First-principles data

[HSE06] In4N2AsSb [P-4m2]: calculated VBM–CBM gap = 0.0 eV
[r²SCAN] CdZn4Se3Te2 [Cm]: calculated VBM–CBM gap = 1.2 eV
[SOGGA11] MnCoFe6Pt2Ni6 [Cm]: net magnetization = 1.5 Bohr magnetons per atom
[LDA] L10 titanium aluminide: cell volume per atom = 15 Å³/atom